Computed values

## strontium zirconium trioxide (SrZrO₃) [R3̄c]
PBEsol results
calculated Eg: 3.70 eV

## NiAs-type baria [P6₃/mmc], uniaxially strained by +2.4% along [11̄00], zero transverse strain
SG4 results
calculated Eg: 2.41 eV
experiment: unstrained BaO (Fm-3m): band gap 3.9 eV

## nickel(II) perrhenate (NiRe₂O₈) [P3̄m1], (0001) plane strained biaxially by +3%
GW (G0W0@r2SCAN) results
calculated Eg: 4.98 eV

## InGa₆P₇ [I4̄m2]
HSE06 results
calculated Eg: 2.20 eV

## Cs₂K₂ZnBi₂ [R3̄m]
HSE06 results
calculated Eg: 0.94 eV

## SnCd2ZnO4 [Imma]
HSE06 results
calculated Eg: 0.56 eV

## InAlAsSb [Pmm2]
PBEsol results
calculated Eg: 0.16 eV

## B1 sodium fluoride, +3% biaxial strain parallel to (111), zero out-of-plane strain
PBEsol results
calculated Eg: 5.89 eV
experiment: unstrained NaF (rock-salt, Fm-3m): band gap 12.0 eV (approximate)

## AlBiSe [P2₁/m]
HSE06+D3(BJ) results
calculated Eg: 0.75 eV

## Au₂HPS₄ [P1], (001) plane strained biaxially by +2%
SOGGA11-X results
calculated Eg: 4.93 eV

## PtAu [P-3m1]
LDA results
calculated Eg: 0.00 eV
experiment: Au0.5Pt0.5 (alloy): band gap 0 eV (metallic, no gap)

## Ag₂CaO₄ [I4₁/a]
HISS results
calculated Eg: 3.08 eV

## cubic CsHgCl₃
M06-SX results
remark: doubtful
calculated Eg: 1.00 eV

## Cu₃Al [Imm2]
LDA results
calculated Eg: 0.00 eV

## TiNbAgAl5 [P4/mmm]
LDA results
calculated Eg: 0.00 eV

## YScV₂O₈ [I4̄], (001) plane strained biaxially by +0.75%
DD-r2SCANH results
calculated Eg: 4.61 eV

## In3AlP3Sb [R3m]
r²SCAN results
calculated Eg: 0.00 eV

## Cu10InSn [C2/m], -2.4% biaxial strain in the (010) plane
r2SCAN+SOC results
calculated Eg: 0.00 eV

## scandium sesquitelluride (Sc₂Te₃) [R3̄c]
r²SCAN results
calculated Eg: 0.66 eV

## Sr₄SbPBr₂ [I4̄m2], under 1 GPa
HSE06 results
calculated Eg: 1.73 eV

## 1T-titanium disulphide [P3̄m1], sheared by +1.2% between the [11̄00] and [112̄0] axes
MS-PBEl results
remark: doubtful: the gap is so narrow that the bands may be crossed or inverted
calculated Eg: 0.12 eV
experiment: unstrained TiS2 (C6 (CdI2 type), P-3m1): optical gap 0.7 eV (298 K, near-stoichiometric, slightly Ti-rich)

## anti-Ruddlesden–Popper Ca₄Bi₂O, sheared by +2.25% between the [001] and [110] axes
PBE0 results
calculated Eg: 2.08 eV

## Cd₂Si₂PSbAs₂ [C2], -1% [010] uniaxial strain
r2SCAN0 results
calculated Eg: 2.17 eV

## Cs₃Au₃P₂ [R3̄m], +2.25% [112̄0] uniaxial strain
PBEsol results
calculated Eg: 1.08 eV

## Mg₂CdZn₃Se₆ [P3m1], at the lattice parameters of Mg₂CdZn₃S₆
r2SCAN0 results
calculated Eg: 3.83 eV

## mercury diiodide (HgI₂) [Cmc2₁], under 1 GPa
r2SCAN+rVV10 results
calculated Eg: 2.10 eV
experiment: HgI2 (β, Cmc21) at ambient pressure: band gap 2.39 eV

## Si4C3Ge [Pmm2], at 12 GPa
LDA results
calculated Eg: 0.00 eV

## CaAgI2Br [C2]
r2SCAN+D3(BJ) results
calculated Eg: 2.95 eV

## Au₂Zn₄GeSi [P6̄m2]
HSE06 results
calculated Eg: 0.00 eV

## spinel nickel orthogermanate
PBEsol results
calculated Eg: 0.62 eV

## boron nitride (BN) [F4̄3m], sheared by +2.25% between the [110] and [001] axes
DD-r2SCANH results
calculated Eg: 6.64 eV
experiment: unstrained BN (cubic (zincblende), F-43m): band gap 6.0 eV (indirect)

## arsenious oxide (As₂O₃) [P31c], under 10 GPa
HISS results
calculated Eg: 4.03 eV
experiment: As2O3 (phase not stated) at ambient pressure: band gap 4.0 eV